{"formula": "AlCuIr", "sg": "F-43m", "xc": "MS2", "density of states within about 0.2 eV of the Fermi energy [states/eV per atom]": 0.448, "average Fermi velocity [10⁵ m/s]": 4.977}
{"formula": "AlGaNP", "sg": "Pmc2_1", "case": "+1.5% (001) biaxial strain, out-of-plane dimension fixed", "xc": "HSE06@PBE", "theoretical energy band gap [eV]": 0.9}